{"compound": "reaction CF3CHFCF3(g) → CF3CHFCF2(g) + F(g)", "system": "parent molecule: 1,1,1,2,3,3,3-heptafluoropropane", "method": "PBE0-D3(BJ)//ωB97X-D3(BJ)", "remark": "not checked against measurements", "BDE at 0 K [eV]": 5.12}
{"compound": "gas-phase dissociation SiH2(NHtBu) → SiH(NHtBu) + H", "method": "PBE0-D3(BJ)//ωB97X-D3(BJ)", "remark": "not checked against measurements", "BDE at 0 K [eV]": 2.21}
{"compound": "gas-phase dissociation SnMe3(NSi2H6) → SnMe2(NSi2H6) + CH3", "method": "PBE0-D3(BJ)//ωB97X-D3(BJ)", "remark": "not checked against measurements", "BDE at 0 K [eV]": 2.87}
{"compound": "reaction C2F3Cl(g) → CF2CCl(g) + F(g)", "system": "parent molecule: chlorotrifluoroethylene", "method": "B2GP-PLYP-D3(BJ)//ωB97X-D3(BJ)", "remark": "not checked against measurements", "BDE at 0 K [eV]": 4.98}
{"compound": "gas-phase dissociation Hf(vinyl)Cl3 → Hf(vinyl)Cl2 + Cl", "method": "PBE0-D3(BJ)//ωB97X-D3(BJ)", "remark": "not checked against measurements", "BDE at 0 K [eV]": 5.20}
{"compound": "gas-phase dissociation Mo(cod)(CO)4 → Mo(CO)4 + cod", "system": "cod: 1,5-cyclooctadiene", "method": "B2GP-PLYP-D3(BJ)//ωB97X-D3(BJ)", "remark": "not checked against measurements", "BDE at 0 K [eV]": 2.58}
{"compound": "reaction Co2(CO)8(g) → 2 Co(CO)4(g)", "method": "r²SCAN-D4//ωB97X-D3(BJ)", "remark": "not checked against measurements; the double hybrid and the other functionals disagree", "BDE at 0 K [eV]": 1.33}
{"compound": "gas-phase dissociation SiMe2(nBu) → SiMe(nBu) + CH3", "method": "B2GP-PLYP-D3(BJ)//ωB97X-D3(BJ)", "remark": "not checked against measurements", "BDE at 0 K [eV]": 2.72}